DFT results

crystal; system; theory; remark; result
ZnO(10-10) (wurtzite, clean surface); "Cl atom (in ClMoO2; bonded to Mo, and to Zn of the surface) of reacted MoO2Cl2 (split into ClMoO2 (on O and Zn) and Cl (on Zn)), areal coverage of 0.75 per square nanometer"; r²SCAN on r²SCAN+rVV10 geometries; other products may be lower; "Bader charge of Cl (ground state) -0.59 e; Bader charge of Cl (with the core hole, counting its charge) 0.07 e; adsorbate's gain of Bader electrons with the core hole (which overstates the charge transfer) 0.35"
polar orthorhombic (Pca21) ZrO2 with Ga on 6.25% of the cation sites and compensating vacancies on 1.56% of the O sites; (001) film at -2% biaxial strain, one quasi-random Zr30Ga2O63 cell, uniform polarization reversal with oxygen crossing the cation planes, through Pbcm; LDA; "the same calculation in r2SCAN+rVV10 missed its lab check; real films switch at far lower fields"; "intrinsic coercive field from the path's steepest slope (forward) 14.2 MV/cm; intrinsic coercive field from the path's steepest slope (backward) 12.2 MV/cm"
regular Si-Si bond plus N near the Si4O5N2-on-Si(001) interface; depth in Si = 1.0 Å, relative to interface 1; HISS; "one site in one model; not checked against measurements"; "binding energy (positive if bound) relative to a free N atom (charge 0 before and after) 4.85 eV; binding energy (positive if bound) relative to a free N atom (Fermi level at the VBM of Si) 4.85 eV; binding energy (positive if bound) relative to a free N atom (Fermi level at mid-gap of Si) 5.11 eV; binding energy (positive if bound) relative to a free N atom (Fermi level at the CBM of Si) 5.81 eV"
C2H6 adsorbed on Al-terminated D023-ZrAl3(110); -; r²SCAN+rVV10//rev-vdW-DF2; the same calculation in rev-vdW-DF2 missed its lab check; "adsorption energy (negative if bound) -0.21 eV; formation energy (against CH4(g) and H2(g)) 0.60 eV"